Simulation summary

1. RuB2 (110) on As (0001): r²SCAN+rVV10 work of interfacial separation 1.18 J/m2, shortest nearest-neighbour distance across the interface 2.09 Å, contact potential difference (CPD) 0.873 eV
2. AlP (110) on MgSiAs2 (100): r²SCAN+rVV10 work of interfacial separation 1.09 J/m2, shortest nearest-neighbour distance across the interface 2.33 Å, interface dipole 0.817 eV
3. Fm-3m SrO(100) on I4/mmm Ba4Sb2O(001): r²SCAN+rVV10 work of interfacial separation 0.576 J/m2, shortest nearest-neighbour distance across the interface 2.65 Å, interface dipole -1.10 eV
4. AlB2-type YSi2 (11-20) contact to PbI2 (0001) [4H polytype]: r²SCAN+rVV10 with HSE06 band edges (remark: this method failed a lab check: a barrier's change between two metals on one substrate) Schottky barrier Φn -0.522 eV, Schottky barrier Φp 2.72 eV
5. Y2Si (I4/mmm): DFT-r2SCAN (remark: the magnetic order is undecided) highest magnetic moment on any atom 0.12 μB, saturation magnetization 0.07 T, absolute value of the spin polarization at EF 16 %, energy change from FM to the most stable non-FM ordering 3 meV per magnetic atom
6. Ni (001) coating on anatase-type TiO2 (101): r²SCAN+rVV10 (remark: this method failed a lab check: a work of adhesion's change between two substrates) work of separation (WoS) 1.44 J/m2, effective work of adhesion min(W_sep, 2γ_metal) 1.44 J/m2, θc 120 deg [experiment: Ni on TiO2: work of adhesion 1.76 J/m² (liquid metal, sessile drop)]
7. V (100) on Mo2N (001): r²SCAN+rVV10 work of interfacial separation 6.10 J/m2, shortest nearest-neighbour distance across the interface 1.96 Å, contact potential difference (CPD) 0.0159 eV
8. K0.5Ag0.5Ta0.5Nb0.5O3/PbTiO3, coherently strained to (001)-oriented K0.5Ag0.5Ta0.5Nb0.5O3: a dielectric-dependent hybrid with spin–orbit coupling (remark: this method failed a lab check: barrier for electrons) conduction-band offset (second layer minus the first layer) 0.129 eV
9. Ga0.8125In0.1875As/In0.0625Al0.1875Ga0.75As0.8125Sb0.1875, coherently strained to (001)-oriented GaAs: HSE06 with spin–orbit coupling conduction-band offset (second layer minus the first layer) 0.312 eV, valence-band offset (first layer minus the second layer) -0.154 eV, calculated bandgap of the first layer 1.03 eV, calculated bandgap of the second layer 1.19 eV
10. Ge0.3125Si0.6875/Ge0.40625Si0.59375, coherently strained to (001)-oriented Si: HSE06 with spin–orbit coupling conduction-band offset (second layer minus the first layer) 0.0357 eV, valence-band offset (first layer minus the second layer) -0.100 eV, calculated bandgap of the first layer 0.896 eV, calculated bandgap of the second layer 0.831 eV
11. Fm-3m CoSi2(110) on I41/a BaMoO4(112), fit 2: r²SCAN+rVV10 with HSE06 band edges (remark: this method failed a lab check: a barrier's change between two metals on one substrate) Schottky barrier Φn 1.30 eV, Schottky barrier Φp 4.22 eV
12. Pt (110) on SrNb2O6 (010), lattice match 2: r²SCAN+rVV10 shortest nearest-neighbour distance across the interface 1.98 Å, interface dipole 0.955 eV
13. Li3Tl (Fm-3m): DFT-r2SCAN calculated band gap 0.00 eV
14. Ti3Hf on amorphous HfSiO4: r²SCAN with HSE06 band edges (remark: a learned potential made the glass; doubtful) Schottky barrier Φp 4.88 eV
15. Ag2BaSnSe4 (010)/GeSb2Te4 (0001): r²SCAN+rVV10 with HSE06 band edges valence-band offset (film minus the substrate) -0.155 eV, conduction-band offset (film minus the substrate) 0.490 eV
16. BeO (11-20)/TeO2 (101): r²SCAN+rVV10 with HSE06 band edges valence-band offset (film minus the substrate) -0.317 eV, conduction-band offset (film minus the substrate) 5.15 eV